Crystal & System & Functional & Remark & Ionization potential (IP) [eV] \\
\hline
InS (indium monosulfide) & two-dimensional crystal & HSE06@PBE & - & 6.92 \\
GeCrTe$_3$ & two-dimensional crystal, +4% biaxial strain in its plane & DFT (r2SCAN) & - & 5.66 \\
Ga4TeSe2S & sheet & WC & doubtful & 5.35 \\
WMo$_3$SSe$_7$ & two-dimensional crystal, +1% biaxial strain in its plane & DFT (PBE) & doubtful & 5.45 \\
Ga$_4$Te$_2$SeS & two-dimensional crystal, +2.4% biaxial strain in its plane & HSE06@PBE & doubtful & 5.78 \\
TiSnS$_4$ & two-dimensional crystal, +1% biaxial strain in its plane & DFT (PBEsol) & - & 6.70 \\
WSe2 & sheet, +2% biaxial strain in its plane & hybrid DFT (HSE06) & - & 5.54 \\
WMoS$_4$ & two-dimensional crystal, -1.5% biaxial strain in its plane & HSE06@PBE & - & 5.95 \\
Cu$_2$WS$_4$ (copper tungsten sulfide) & two-dimensional crystal & hybrid DFT (HSE06) & - & 6.46 \\
V$_2$MoO$_8$ & two-dimensional crystal, +0.5% uniaxial strain along a shortest lattice vector & DFT (r2SCAN) & doubtful & 8.72 \\
Sb$_2$S$_3$ (antimony(III) sulfide) & two-dimensional crystal & PBE+D3(BJ) & - & 5.46 \\
SnBiSbTe4 & sheet & DFT (PBE) & - & 5.06 \\